Calculated properties

Calculations on Hf3ZrSi8 (Cm) with r²SCAN yield an avg. distance from Hf to its 10 NNs of 2.787 Å and an avg. distance from Zr to its 10 NNs of 2.798 Å.
With r²SCAN, we obtain for monoclinic ordered Hf$_{0.25}$Zr$_{0.75}$Si$_{2}$ (Cm) an avg. distance from Hf to its 10 NNs of 2.797 Å and an avg. distance from Zr to its 10 NNs of 2.809 Å.